Computed values

Calculations on Fe2NbBa3S9 [P-3m1, trigonal] (pressure: 1 GPa) with r2SCAN meta-GGA yield an atomic volume of 21.9 A^3/atom. Calculations on BT2 [Pnma, orthorhombic] with B1WC yield a calculated direct gap Eg,dir of 4.497 eV. With r2SCAN meta-GGA, we obtain for Lu4Ac2O8IBr [I4/mmm, tetragonal] a formation energy of -3.38 eV atom⁻¹. Calculations on Bi2FeScO6 [P4/mmm] with DFT-LDA yield a total magnetic moment per atom of 0.19 μB/atom. With GGA-PBEsol, we obtain for Cr2SmSi2 [I4/mmm, tetragonal] an average DOS within approximately ±0.2 eV of the Fermi level of 2.905 states/eV per atom and a maximum atom-resolved spin moment of 5.327 Bohr magnetons. With r2SCAN+D3(BJ), we obtain for carbon bisulfide [Pbcn, orthorhombic] (remark: doubtful) a conduction-band effective mass of 1.36 m_e. Calculations on AlCo8NbTi2 [Fmmm, orthorhombic] ((001)-plane biaxial strain: -1%) with HSE06 hybrid DFT yield a calculated band gap of 0.00 eV. With B3LYP, we obtain for CdI2-type silicon(IV) sulfide a calculated band gap of 2.73 eV. Calculations on Pt2CoMgB [P4/mmm, tetragonal] (fixed MgCoNi2B cell) with r2SCAN meta-GGA (remark: doubtful: the average over energy may be far from the value at the Fermi level itself, and can even change the other way) yield an average DOS within approximately ±0.2 eV of the Fermi level of 0.185 states/eV per atom. With MACE-MPA-0 (machine-learned potential), we obtain for Ag2La2CaSrSe6 [Pm, monoclinic] a lowest optical phonon frequency at Γ (imaginary shown as negative) of 43.67 1/cm. With MS2, we obtain for PdPtCoFe [Pmmm, orthorhombic] a calculated band gap of 0.00 eV. With HSE06 hybrid DFT, we obtain for WVTa4 [Pmma, orthorhombic] (remark: doubtful: it includes the strain energy of another functional's geometry) an energy relative to the Pmmm ordering of -3.469 meV per atom.